[RPBE] KMgP [P4/nmm]: Hill-averaged shear modulus GH = 19.02 GPa, aggregate Young's modulus Y (VRH) = 45.87 GPa, elastic stiffness c11 = 69.24 GPa, elastic stiffness c12 = 8.03 GPa, elastic stiffness c13 = 14.24 GPa
[DFT (PBE)] FeCo2NiB4 [Pm]: D(E) averaged from about 0.2 eV below to about 0.2 eV above EF = 0.314 states/eV per atom, spin polarisation near the Fermi level = -28.48 %, largest single-site spin moment (m_max) = 0.425 μ_B
[PET-OMat-S+D3(BJ) (machine-learned potential)] K5SrCaP3 [I-4m2]: formation enthalpy = -0.5 eV atom⁻¹
[DFT (r2SCAN)] ScInAlN3 [P3m1]: volume per atom = 11 Å³ per atom